crystal  space group  functional  result
AgGaO2  Pna21  DFT-r2SCAN  mean Ag on-site force constant 51 N/m; mean Ga on-site force constant 358 N/m; mean O on-site force constant 226 N/m
calcium zinc oxysulfide  P6<sub>3</sub>mc  DFT-r2SCAN  mean Ca on-site force constant 118 N/m; mean Zn on-site force constant 138 N/m; mean O on-site force constant 163 N/m; mean S on-site force constant 127 N/m
CaB4S7  Pmn21  DFT-r2SCAN  mean Ca on-site force constant 32 N/m; mean B on-site force constant 248 N/m; mean S on-site force constant 223 N/m
NaRbS  P4/nmm  r2SCAN+rVV10  mean Rb on-site force constant 30 N/m; mean Na on-site force constant 47 N/m; mean S on-site force constant 60 N/m
C<sub>2</sub>TaV  R-3m  DFT-r2SCAN  mean Ta on-site force constant 290 N/m; mean V on-site force constant 165 N/m; mean C on-site force constant 264 N/m
AgCuO<sub>4</sub>Pt  C2/m  DFT-r2SCAN  mean Ag on-site force constant 95 N/m; mean Cu on-site force constant 275 N/m; mean Pt on-site force constant 633 N/m; mean O on-site force constant 215 N/m
CaCu<sub>3</sub>O<sub>4</sub>  Cmmm  DFT-r2SCAN  mean Ca on-site force constant 98 N/m; mean Cu on-site force constant 243 N/m; mean O on-site force constant 171 N/m
cubic Laves phase Co<sub>2</sub>Zr  -  DFT-r2SCAN  mean Zr on-site force constant 122 N/m; mean Co on-site force constant 155 N/m
gadolinium fluoride sulfate  Pnma  DFT-r2SCAN  mean Gd on-site force constant 231 N/m; mean S on-site force constant 1260 N/m; mean O on-site force constant 372 N/m; mean F on-site force constant 92 N/m
Bi2MoO6  Pca21  DFT-r2SCAN  mean Bi on-site force constant 180 N/m; mean Mo on-site force constant 746 N/m; mean O on-site force constant 198 N/m
GdO<sub>12</sub>Y<sub>7</sub>  I2<sub>1</sub>2<sub>1</sub>2<sub>1</sub>  DFT-r2SCAN  mean Gd on-site force constant 252 N/m; mean Y on-site force constant 245 N/m; mean O on-site force constant 162 N/m
Ba<sub>3</sub>InIrO<sub>9</sub>Ru  P6<sub>3</sub>mc  DFT-r2SCAN  mean Ba on-site force constant 82 N/m; mean In on-site force constant 269 N/m; mean Ru on-site force constant 536 N/m; mean Ir on-site force constant 607 N/m; mean O on-site force constant 164 N/m